formula & symmetry & system & functional & E$_{RPBE}$(compound) − E$_{RPBE}$(competing-phase mixture) [meV atom⁻¹] \\
\hline
ScCo$_2$As & Fm$\bar{3}$m, No. 225 & compare: mixture & RPBE against the same mixture relaxed again & 317 \\
CsNi$_2$Te$_3$ & R$\bar{3}$m, No. 166 & compare: mixture & RPBE against the same mixture relaxed again & -14 \\
Sm3Ru4Ge13 & Pm-3n & compare: mixture & RPBE against the same mixture & 28 \\
cubic Laves phase ThIr$_2$ & - & compare: mixture & RPBE against the same mixture relaxed again & 7 \\
La3AlC & Pm-3m & compare: mixture & RPBE against the same mixture & 41 \\
NbPS & Immm, No. 71 & compare: mixture & RPBE against the same mixture relaxed again & 76 \\
Co$_2$GeSi & P2$_1$, No. 4 & compare: mixture & RPBE against the same mixture relaxed again & 34 \\
MgNi$_2$Ga & Fm$\bar{3}$m, No. 225 & compare: mixture & RPBE against the same mixture relaxed again & 45 \\
Sc2HfIr & Cmcm & compare: mixture & RPBE against the same mixture relaxed again & 88 \\
TlZr$_2$S$_4$ & P2$_1$/m, No. 11 & compare: mixture & RPBE against the same mixture relaxed again & -19 \\
YIrSi & Pnma, No. 62 & compare: mixture & RPBE against the same mixture relaxed again & -24 \\
Hf$_4$Zr$_{16}$O$_{37}$S & P1, No. 1 & compare: mixture & RPBE against the same mixture relaxed again & 78 \\
Tb$_6$Mg$_{23}$ & Fm$\bar{3}$m, No. 225 & compare: mixture & RPBE against the same mixture & 12 \\
Hf2Co & Fd-3m & compare: mixture & RPBE against the same mixture relaxed again & -14 \\
Sm$_3$Y$_2$Pt$_2$Bi & I$\bar{4}$2m, No. 121 & compare: mixture & RPBE against the same mixture relaxed again & 23 \\
Ba$_{13}$Au$_{14}$Bi$_{14}$ & P$\bar{3}$, No. 147 & compare: mixture & RPBE against the same mixture relaxed again & 14 \\
BiZn$_2$Ta$_3$O$_{12}$ & P$\bar{4}$2$_1$m, No. 113 & compare: mixture & RPBE against the same mixture relaxed again & 81 \\
Ti$_2$TaMo$_3$Ru & Pnma, No. 62 & compare: mixture & RPBE against the same mixture relaxed again & 43 \\
CaPtSiO$_5$ & P$\bar{1}$, No. 2 & compare: mixture & RPBE against the same mixture relaxed again & 62 \\
Cu3Au-type MgPt$_3$ & - & compare: mixture & RPBE against the same mixture & -40 \\
Y5Ni10Al2 & Imm2 & compare: mixture & RPBE against the same mixture relaxed again & 50 \\
LaCo$_4$B & P6/mmm, No. 191 & compare: mixture & RPBE against the same mixture relaxed again & 38 \\
NaAuIn$_3$Pb & Cmcm, No. 63 & compare: mixture & RPBE against the same mixture relaxed again & -4 \\
Mn$_3$WN$_4$ & Pmn2$_1$, No. 31 & compare: mixture & RPBE against the same mixture relaxed again & -47 \\
PrNiRhAs$_2$ & P4/nmm, No. 129 & compare: mixture & RPBE against the same mixture relaxed again & -37 \\
DyFeSi & P4/nmm, No. 129 & compare: mixture & RPBE against the same mixture & -58 \\
BaSc$_4$Ru$_2$Sn & Cmcm, No. 63 & compare: mixture & RPBE against the same mixture relaxed again & 7 \\
TlScO3 & Ibca & compare: mixture & RPBE against the same mixture relaxed again & 61 \\
Ca$_5$Te$_3$ & I4/mmm, No. 139 & compare: mixture & RPBE against the same mixture relaxed again & 86 \\
SrNi$_7$Al$_8$ & R3m, No. 160 & compare: mixture & RPBE against the same mixture relaxed again & 41 \\
Y$_4$Te$_4$I & I4/m, No. 87 & compare: mixture & RPBE against the same mixture relaxed again & 52 \\
MnSiAs2O6 & P-1 & compare: mixture & RPBE against the same mixture relaxed again & 4 \\